Calculated properties

ordered FeSi₁.₇₅Ge₀.₂₅ in Imm2, orthorhombic | optPBE-vdW | mean atomic volume 15 Å3/atom
VMoSi in P-62m, (10-10) surface, 17.2 Å film | HSE06 | theoretical Eg 0.0 eV
RbCl₂ in I4/mmm, tetragonal | HSE06 | a-axis lattice constant 4.628 angstrom | cell parameter along the c axis 21.68 angstrom | density ρ 2.236 g/cm^3 | ⟨dNN⟩ 2.744 angstrom | minimum distance between any two atoms 2.050 angstrom
stannite Cu₂ZnSiTe₄, zirconium atom occupying a copper lattice site, substituted fraction x = 1/10 | PBEsol (remark: doubtful) | total spin moment per cell 0.243 Bohr magnetons | maximum spin magnetic moment on a single atom 0.065 Bohr magnetons
SrGd₂O₄ in Fd3̄m, cubic, yttrium atom occupying a strontium lattice site, substituted fraction x = 1/4 | HSE06 | theoretical widest DOS gap near the Fermi level EF 4.638 eV | theoretical gap between the highest occupied and lowest unoccupied levels 0.000 eV
Ba3IrC3N3 in P63/m, (0001) surface, 8.6 Å film | PBEsol | theoretical Eg 0.0 eV
MgY6Ru5 in Immm, (001) surface, 21.6 Å film | PBEsol | theoretical Eg 0.0 eV
Pd3AuSb8 in R-3 | PBEsol | density of states within about 0.4 eV of the Fermi energy 0.355 states/eV per atom
In₅NP₄(112̄0) surface in R3m, rhombohedral, d_slab = 8.1 Å | HISS | theoretical Eg 1.9 eV
Ba8CuGa2 in C2/m | PET-OMat-S (machine-learned potential) | mean atomic volume 43 Å3/atom
Sr2Ti2Bi2OF2 in I4/mmm, (100) surface, 8.1 Å film | PBEsol | WF 2.5 eV
U₂Co₃Ge in P6₃/mmc, hexagonal | SevenNet-0 (machine-learned potential) | GH 15.94 GPa | modulus of elasticity (Hill average) 46.37 GPa | elastic constant C11 200.6 GPa | elastic constant C12 128.7 GPa | elastic constant C13 155.1 GPa | elastic constant C33 316.1 GPa